Simulation summary

Formula; System; Method; Remark; Result
β-Si3N4(0001) with 6.0 NH2 and 6.0 NH per nm²; "Si atom (in C4H11NSi; bonded to 2 H and N, and to N of the surface) of the adsorbed product of the step N-SiH2(NEt2)* + H → N-SiH2(NEtCHMe)* + H2 (earlier: SiH2(NEt2)2 binds at N-H and loses NEt2 as HNEt2), coverage 0.67 per nm²"; PBEsol ΔSCF on r2SCAN+rVV10 geometries; "not checked against measurements; the product may have lower forms"; core-level Si 2p3/2 binding-energy shift (relative to Si bonded to 2 H and 2 N in gaseous SiH2(NEt2)2) -1.00 eV
Ta-substituted InGaZnO₄ (R3m, 25% of the Zn sublattice, 3.1×10²¹ cm⁻³); crystal with Ga and Zn in separate layers, periodic array of neutral dopants, at the undoped r2SCAN lattice, site symmetry m, no spin-orbit coupling; LAK on r2SCAN geometries; "not checked against measurements; another form is close in energy, and other methods may prefer it; one dopant per cell can't show mixed charge states"; free-electron-to-donor ratio n/N_D 2
gas-phase reaction SnMe3(OH) → SnMe2(OH) + Me; -; a collision-limit estimate on ωB97M-V//PBE0-D3(BJ); not checked against measurements; "upper-bound log10 k(p→∞) at 200 °C, with k in s⁻¹ -13.6; upper-bound log10 k(p→∞) at 300 °C, with k in s⁻¹ -8.0; upper-bound log10 k(p→∞) at 400 °C, with k in s⁻¹ -4.1"
freestanding (100) film of cubic-phase CeO₂ (fluorite, space group Fm-3m) with a thickness of 6 cation layers; with 2 H2O taken up on each face per 29 Å² cell; HSE06 on r2SCAN+rVV10 geometries; the same calculation in r2SCAN+rVV10 missed its lab check; "surface energy γ (mean of both faces, relative to the crystal and free H2O at 0 K) 0.03 J/m^2; adsorption energy per H₂O relative to the bare film (negative if favorable) -1.377 eV"
aqueous conversion of [NbO(OH)4(H2O)]⁻ (distorted octahedral, singlet) to [NbO(OH)4]⁻ (square pyramidal, singlet); balanced by liquid water; LC-ωPBE-D3(BJ)/SMD//B3LYP-D4 with no outer waters; not checked against measurements; standard Gibbs energy change at 25 °C -6.7 kJ/mol
Co(0001) (clean surface); "reaction MoCl5 → MoCl4* + Cl* at a full inhibitor layer of aniline (bound by aniline → C6H6N* + ½ H2; 2.0 per nm²), less one molecule per cell,, 1.47 nm² cell"; r2SCAN+rVV10; an unconfirmed saddle; "q_B(reacting Co, TS) from Bader charge analysis 0.14 e; q_B(reacting Mo, TS) from Bader charge analysis 1.36 e; q_B(reacting Cl, TS) from Bader charge analysis -0.59 e"
decomposition of surface-bound HCHO to surface-bound HCO and hydrogen adatom on Mo(321); -; harmonic transition-state theory on r2SCAN+rVV10//rev-vdW-DF2; the same calculation in rev-vdW-DF2 missed its lab check on barriers; "log10 of the rate constant of the forward reaction in s⁻¹ at 200 °C 8.7; log10 of the rate constant of the forward reaction in s⁻¹ at 300 °C 9.5; log10 of the rate constant of the forward reaction in s⁻¹ at 400 °C 10.1; log10 of the backward rate constant in site⁻¹ s⁻¹ at 300 °C and unit coverages 4.4; log10 of the reactive sticking probability at 300 °C 0.0"
wurtzite AlN doped with 33.3% Sc on the cation sites; (0001) film at -1% biaxial strain, one quasi-random Al32Sc16N48 cell; r2SCAN+rVV10; not checked against measurements; longitudinal sound velocity v_33^D 9.04 km s⁻¹